## β-Si3N4(0001) with 6.0 F and 6.0 NH per nm², etch step (*N)2(*NH)SiF + HF(g) → (*N)(*NH)SiF2 + *NH (HF breaking the Si-N back bond (to *N)), 1.50 nm² cell
HSE06-D3(BJ)//r2SCAN+rVV10 results
remark: one edge is a state of the slab's back; the product has a lower form
computed electronic gap of the thin slab model with surface-bound products, counting surface states: 5.01 eV

## PtAl2 [Fm-3m], fluorite-type structure, in compression along [100], other stresses relaxed
DFT-r2SCAN results
remark: past the first instability in r2SCAN
(V − V_0)/V_0 at 12% strain in compression: -3.7 %
(V − V_0)/V_0 at 14% strain in compression: -4.6 %
(V − V_0)/V_0 at 16% strain in compression: -5.4 %
(V − V_0)/V_0 at 18% strain in compression: -6.1 %
(V − V_0)/V_0 at 20% strain in compression: -6.7 %
(V − V_0)/V_0 at 22% strain in compression: -7.6 %